Simulation summary

Crystal; Space group; Case; Theory; Remark; Change in cell volume [%]
tetragonal ordered Sr₀.₅Ca₀.₅AlO₃; P4/mmm; under an applied pressure of 3 GPa; GGA-PBE; -; -1.852
trigonal C₈PbSi₇; P3m1; under an applied pressure of 4 GPa; LDA; -; -1.855
rhombohedral potassium niobium selenide KNbSe₃; R3m; under an applied pressure of 3 GPa; r²SCAN; -; -5.991
trigonal BaCOSn; P3m1; under an applied pressure of 4 GPa; GGA-PBEsol; -; -4.880
trigonal As₂GaIn₂N; P3m1; under an applied pressure of 1.5 GPa; GGA-PBE; -; -2.556
Zn2SSe; P3m1; at 0.5 GPa; GGA-PBEsol; -; -0.672
GeSi4C5; R3m; at 2.5 GPa; GGA-PBEsol; -; -1.626
hexagonal nickel germanide Ni₂Ge; P6₃/mmc; under an applied pressure of 20 GPa; r²SCAN; -; -7.990
tetragonal calcium titanium tin oxide Ca₂TiSnO₆; P4/mmm; under an applied pressure of 12 GPa; r²SCAN; -; -5.636
tetragonal scandium niobium oxide ScNbO₄; P4̄m2; under an applied pressure of 3 GPa; GGA-PBEsol; -; -1.570
tetragonal lead cadmium sulfide PbCdS₂; I4/mcm; under an applied pressure of 3 GPa; r²SCAN; -; -4.542
trigonal cadmium zinc oxide CdZn₅O₆; P3m1; under an applied pressure of 12 GPa; GGA-PBE; -; -8.005
tetragonal strontium tin titanium selenide SrSnTi₂Se₆; P4/mmm; under an applied pressure of 1.5 GPa; GGA-PBE; -; -2.229
tetragonal niobium phosphide Nb₃P; I4̄2m; under an applied pressure of 10 GPa; GGA-PBEsol; -; -4.330
rhombohedral ordered Hf₀.₅Zr₀.₂₅Ti₀.₂₅O₂; R3m; under an applied pressure of 8 GPa; r²SCAN; -; -2.799
hexagonal As₃B₂In; P6̄m2; under an applied pressure of 2 GPa; PBE+D3(BJ); -; -3.856
hcp Ru; P63/mmc; at 6 GPa; GGA-PBEsol; -; -1.637
ScAlO3; R3c; at 6 GPa; GGA-PBEsol; -; -3.085
tetragonal lead zirconium oxide Pb₃ZrO₅; I4/mcm; under an applied pressure of 6 GPa; GGA-PBEsol; -; -6.874
trigonal AuKO₆Se; P312; under an applied pressure of 12 GPa; GGA-PBE; -; -16.24
Cs2AgSbI6; P4/mmm; at 4 GPa; GGA-PBE; -; -15.57
Al4HfZrC5; R3m; at 3 GPa; LDA; -; -1.423
hexagonal Ag-Au-Pd compound AgAu₄Pd; P6̄m2; under an applied pressure of 12 GPa; GGA-PBEsol; -; -6.101
tetragonal Ru-Fe-Pd compound RuFe₂Pd; P4/mmm; under an applied pressure of 8 GPa; GGA-PBEsol; doubtful; -3.777
trigonal lithium silver oxide Li₂Ag₄O₃; P3̄m1; under an applied pressure of 4 GPa; GGA-PBEsol; -; -4.899
hexagonal molybdenum rhenium selenide MoReSe₄; P6̄m2; under an applied pressure of 4.5 GPa; PBE+D3(BJ); -; -6.432
trigonal manganese bismuth chloride Mn₂BiCl; P3m1; under an applied pressure of 1.5 GPa; GGA-PBE; -; -4.394
Ba3ZrTi2O9; P4mm; at 5 GPa; GGA-PBEsol; -; -2.843
γ-TiAl; P4/mmm; at 1.5 GPa; GGA-PBE; -; -1.275
trigonal Ni-Cu-Al compound NiCuAl₃; P3m1; under an applied pressure of 10 GPa; GGA-PBEsol; -; -6.500
SnGeSi6; P-42m; at 1 GPa; GGA-PBE; -; -1.282
trigonal MoReS₃Te; P3m1; under an applied pressure of 0.5 GPa; PBE+D3(BJ); -; -1.059